InSbSe2 (R3m); HSEsol; calculated energy band gap 0.43 eV
Cd6TiO8 (Fm-3m); DFT-r2SCAN; calculated energy band gap 0.77 eV
Na₄C₄P₃N (Fmm2, no. 42), Fmm2-type ordering; DFT-HSE06; calculated energy band gap 3.86 eV
AgRaSCl (P4/nmm, no. 129); SCAN0 (remark: doubtful: differences from other cells or methods may come from unequal k-meshes, smearings or other settings); calculated energy band gap 3.24 eV
PbTi₂N (R3̄m, no. 166); DFT-HSE06; calculated energy band gap 0.00 eV
HfSSe (P6₃mc, no. 186), +1.5% uniaxial deformation along [11̄00], cell otherwise fixed; MS0; calculated energy band gap 1.10 eV
Yb4Sb2O (I4/mmm); HSEsol (remark: 4f levels left out); calculated energy band gap 0.97 eV
InZnGeAs₃ (Cm, no. 8), biaxial ε_∥ = -1.5%, (001) plane; DFT-HSE06 (remark: doubtful); calculated energy band gap 0.36 eV